Computed values

cesium lead plutonium oxide (Cs3PbPu2O9) in Cm by r2SCAN → density-of-states mass of conduction electrons 5.5 m_0, electron effective density of states (Nc) at 300 K 3.3e+20 cm⁻³, energy distance to the next-lowest conduction band with the same spin orientation 0.07 eV, energy of the opposite-spin conduction band minimum above the CBM 0.21 eV, m_h* 8.0 m_0, valence band DOS mass 5.5 m_0
Sc-Ni-Al compound ScNiAl5 in P4/mmm by r2SCAN → plasma frequency ω_p 5.09 eV, Fermi velocity v_F (rms) 7.55 ×10⁵ m/s, figure of merit ρ_0λ 15.1 ×10⁻¹⁶ Ω m², lowest free-carrier plasma energy 3.46 eV, largest principal value of ω_p 5.74 eV, ρ_0λ along the best axis 12.2 ×10⁻¹⁶ Ω m²
Y-Sc-Mg compound YSc5Mg6 in Immm by r2SCAN → closest Sc–Mg contact distance 3.10 Å, closest Y–Mg contact distance 3.20 Å
strontium calcium fluoride (Sr2CaF7) in C2/m by r2SCAN → ρ 4.10 g/cc
MnCu7Al4 in P-1 by r2SCAN → density of states at the Fermi level 0.29 per eV per atom
potassium lithium tin fluoride (K2LiSnF6) in R-3m by r2SCAN → density-of-states mass of conduction electrons 1.5 m_0, electron effective density of states (Nc) at 300 K 4.4e+19 cm⁻³, energy separation to the next conduction band 1.86 eV, m_h* 20 m_0, valence band DOS mass 18 m_0, valence-band effective DOS at 300 K 1.9e+21 cm⁻³
La-Mg-Ru-Ag compound La2Mg4RuAg in Amm2 by r2SCAN → closest La–Ru contact distance 2.37 Å, closest Mg–Ru contact distance 2.78 Å, closest Mg–Ag contact distance 2.80 Å, closest La–Ag contact distance 3.01 Å
YMg2Pt in Cmcm by r2SCAN → EFG tensor eigenvalue V_zz for Y 8.24 ×10²¹ V/m², η_Q(Y) 0.48, EFG tensor eigenvalue V_zz for Mg -1.17 ×10²¹ V/m², η_Q(Mg) 0.69, absolute value of eQV_zz/h at the magnesium nucleus 5.61 MHz, highest pure quadrupole resonance frequency of magnesium 1.56 MHz
Ni2Pt in Immm by HSE06 → calculated band gap 0.00 eV
Pd-Au-Bi compound PdAu2Bi in Pmmn by r2SCAN → reflectivity (450 nm) 58 %, reflectivity (550 nm) 61 %, reflectivity (633 nm) 65 %, reflectivity (650 nm) 65 %
KIn4Br5 in I4/m by r2SCAN+rVV10 → avg. Bader vol. (K) 21.3 Å³, avg. Bader vol. (In) 31.8 Å³, avg. Bader vol. (Br) 40.5 Å³
ordered CdTe0.5S0.5 in P3m1 by r2SCAN+rVV10 → avg. Bader vol. (Cd) 22.5 Å³, avg. Bader vol. (Te) 41.5 Å³, avg. Bader vol. (S) 31.9 Å³